First-principles data

α-cristobalite SiO2(101) with 4.9 single silanols per nm², C atom (in C4H9AlO; bonded to H, O and 2 C) of the adsorbed product of the step O-AlMe(OiPr)* + H → O-Al(OiPr)(CH2)* + H2 (earlier: AlMe2(OiPr) monomer binds at O-H and loses Me as CH4), coverage 0.61 per nm²
functional: r2SCAN on r2SCAN+rVV10 geometries
remark: the product may have lower forms
Bader charge of C (ground state): 0.53 e
Bader charge of C (with the core hole, counting its charge): -0.54 e
adsorbate's gain of Bader electrons with the core hole (which overstates the charge transfer): 0.08

bare Ir(111), Cl atom (bonded to 3 Ir of the surface) of reacted SiMe2Cl2 (split into C2H6ClSi (on Ir) and Cl (on Ir)), coverage 0.98 per nm²
functional: PBEsol ΔSCF on r2SCAN+rVV10 geometries
remark: not checked against measurements; other products may be lower
core-level Cl 2p3/2 binding-energy shift (relative to Cl bonded to Si in gaseous SiMe2Cl2, after adding the adsorbate-free surface's work function): -1.25 eV

non-crystalline In–Ga–Zn oxide with [In]:[Ga]:[Zn] = 3:2:1, 102 O atoms, quenched sample no. 1, free of defects
functional: r2SCAN with semicore states
remark: such values missed their lab check; a learned potential made the glass
mean size of the quadrupole coupling C_Q of ¹⁷O (over all): 3.69 MHz
mean size of the quadrupole coupling C_Q of ¹⁷O (over the 51 bonded to 3 metals): 4.68 MHz
mean size of the quadrupole coupling C_Q of ¹⁷O (over the 50 bonded to 4 metals): 2.65 MHz

initially bare Cu(111), after adding 9.1 Cl per nm², one impact of a neutral 25 eV Ar atom, incident along the normal, on a line that passes 0.30 Å from Cu 0.5 Å below the top and 1.30 Å from Cu 2.5 Å below the top, slab at 0 K, depths below the host's highest atom, negative above it
functional: r2SCAN molecular dynamics
remark: one trajectory, not a mean
gain in potential energy (at 40.9 fs): 6.48 eV
gain in potential energy (at 58.3 fs): 7.81 eV
gain in potential energy (at 76 fs): 10.38 eV
gain in potential energy (at 92.5 fs): 11.34 eV
gain in potential energy (at 108.9 fs): 12.45 eV
gain in potential energy (at 125.1 fs): 12.47 eV